Computed values

| formula | space group | method | remark | heat of formation [eV per atom] |
|---|---|---|---|---|
| barium manganese oxide Ba3Mn2O7 | No. 44 | r2SCAN | - | -2.63 |
| hafnium chromium niobium carbide HfCrNb2C4 | No. 12 | MACE-MPA-0 (machine-learned potential) | - | -0.47 |
| gold germanide Au7Ge | No. 225 | HSE06 | - | 0.07 |
| Rh-Fe compound Rh5Fe | No. 123 | PBEsol | not the ground state | 0.00 |
| Ti-Ir-Cu compound Ti6IrCu | No. 200 | r2SCAN | - | -0.32 |
| SrMg6Al2 | P4/mmm | PET-OMAD-S (machine-learned potential) | - | -0.06 |
| magnesium bismuth oxide Mg4Bi2O | No. 139 | SevenNet-0 (machine-learned potential) | - | -0.74 |
| Ba2LaNbO6 | C2/m | r2SCAN | - | -3.36 |